Calculated properties

PBEsol on HSE06 geometries predicts that La on Al's site next to interstitial O in alpha-Al2O3 (R-3c) (charge +1, spin 1/2, about C1 symmetry) has an integrated spin density summed over all Al sites of 0.01 electrons, an integrated spin density summed over all La sites of 0.00 electrons and an integrated spin density summed over all O sites of 0.99 electrons.